{"formula": "amorphous phase of InGaZnO₄ (3 K/ps quench)", "case": "O atom (bonded to 2 In, 1 Ga and 1 Zn; 2.87 Å from the defect) at interstitial H (charge +1; as a hydroxyl; nearest metals Ga at 2.5 Å, Ga at 2.5 Å, In at 2.7 Å, In at 2.7 Å and In at 3.0 Å)", "xc": "HSE06 on r²SCAN geometries", "remark": "such values missed their lab check; a learned potential made the glass", "nuclear quadrupole coupling constant C_Q of ¹⁷O [MHz]": 2.66}